Compound  Space group  Case  Method  Remark  Result  expt.
Cu₂InSeS₂ (010) surface  Cc  thickness t = 17.4 Å  DFT-r2SCAN  -  computed bandgap 0.0 eV  -
B₄CO₄  -  (110) surface slab, ca. 12 Å thick, in the ordered crystal's own setting, outermost O sites occupied by Se  DFT-r2SCAN  -  electron affinity χ 3.6 eV  -
zinc metasilicate  Ibam  -  MACE-MPA-0 (machine-learned potential)  -  ΔHf -2.4 eV atom⁻¹  ZnSiO3 (phase not stated): formation enthalpy = -1262 kJ/mol
Mn3Fe2Co  -  (010) film, about 8 Å thick (on the ordered crystal's own axes)  DFT-r2SCAN  doubtful  magnetic moment per atom 2.2 Bohr magnetons per atom  -
Ca₂Ag₆Zn  P3̄m1  copper on the silver site, 1/18 substitution  DFT-r2SCAN  -  cell length a 5.827 angstrom; lattice constant c 6.147 angstrom; avg. dopant–NN distance (10 neighbors) 2.865 angstrom; relative change in volume per atom -1.288 %  -
Hf₄IrAs  P4/mcc  gallium on the arsenic site, 1/4 substitution  r²SCAN+SOC  doubtful: it includes the strain energy of another functional's geometry  energy of substitution 0.9 eV  -
Pt9InSn2  P4/mmm  -  rev-vdW-DF2  -  N(E) within ~0.4 eV of EF 0.442 states/eV per atom  -
MgIrGe  P4/nmm  (100) surface, 12.2 Å film  LDA+SOC  -  work function Φ 4.5 eV  -